Calculated properties

rhodium incorporated at one Si lattice site 4.2 Å beneath the TaSi$_{2}$(10-12) surface (Si-terminated) by rev-vdW-DF2 => height of Rh above the clean surface's top atoms -4.00 Å, displacement of Rh from the lattice site 0.16 Å, distance from Rh to the nearest Si 2.47 Å, distance from Rh to the nearest Ta 2.66 Å, Bader charge of Rh -0.91 e, largest displacement of a host atom 0.24 Å
Rh replacing one Si atom at a depth of 3.1 Å in Ni-terminated δ-Ni$_{2}$Si(100), axes b < a < c by rev-vdW-DF2 (remark: a whole plane shifted sideways, so it may depend on the slab's size) => height of Rh above the clean surface's top atoms -2.91 Å, displacement of Rh from the lattice site 0.20 Å, distance from Rh to the nearest Ni 2.40 Å, distance from Rh to the nearest Si 2.42 Å, Bader charge of Rh -0.40 e, largest displacement of a host atom 0.74 Å